First-principles data

Crystal & Case & Method & Remark & Thermodynamic threshold (T = 0 K) [eV] \\
\hline
the gas-phase dissociative ionization e⁻ + AlH2(NCO) → AlH2 + NCO⁺ + 2 e⁻ & - & ωB97M-V//ωB97X-D3(BJ) & not checked against measurements & 17.05 \\
Cl atom elimination from Mo(CF3)Cl5 upon gas-phase electron capture to leave the Mo(CF3)Cl4⁻ anion & - & ωB97M-V//ωB97X-D3(BJ) & not checked against measurements; far from the other functionals & -3.18 \\
process BiS(g) + e⁻ → Bi(g) + S⁺(g) + 2e⁻ & - & r²SCAN-D4//ωB97X-D3(BJ) & not checked against measurements & 13.75 \\
gas-phase dissociative electron attachment e⁻ + AsHMe2 → AsMe2 + H⁻ & - & B2GP-PLYP-D3(BJ)//ωB97X-D3(BJ) & not checked against measurements & 2.46 \\
the gas-phase dissociative ionization e⁻ + HSCH2CH2SH → HSCHCH2SH⁺ (rearranged) + H + 2 e⁻ & parent molecule: 1,2-ethanedithiol & B2GP-PLYP-D3(BJ)//ωB97X-D3(BJ) & not checked against measurements & 10.73 \\
the gas-phase ion-pair formation e⁻ + PF2Br → PF2⁺ + Br⁻ + e⁻ & - & CCSD(T)//ωB97X-D3(BJ) & not checked against measurements & 8.49 \\
gas-phase dissociative ionization e⁻ + Rh(thd)(CO) → Rh(CO)⁺ + thd + 2 e⁻ & thd: 2,2,6,6-tetramethyl-3,5-heptanedionato & PBE0-D3(BJ)//ωB97X-D3(BJ) & not checked against measurements & 11.31 \\
the gas-phase dissociative electron attachment e⁻ + SiH2ClBr → SiHClBr⁻ + H & - & B2GP-PLYP-D3(BJ)//ωB97X-D3(BJ) & not checked against measurements & 1.38 \\